DFT results

Calculations on Th2Sb2AsSe (P4mm) with PBEsol yield a magnetic moment of 0.00 μB/atom. Calculations on TlTaO3 (P4/nmm) with r2SCAN yield a magnetic moment of 0.00 μB/atom. Calculations on RuIrP (F-43m) with r2SCAN yield a magnetic moment of 0.00 μB/atom. With r2SCAN+rVV10, we obtain for alpha-NaOH (Cmcm) a magnetic moment of 0.00 μB/atom. With r2SCAN+rVV10, we obtain for Hg2AuSbF6 (R-3) a magnetic moment of 0.00 μB/atom. With r2SCAN, we obtain for CsY(TeO3)2 (P21/c) a magnetic moment of 0.00 μB/atom. With PBEsol, we obtain for W4CrSiB2 (I4/mcm) a magnetic moment of 0.00 μB/atom. With r2SCAN, we obtain for Li18Cu12P13 (R3) a magnetic moment of 0.00 μB/atom.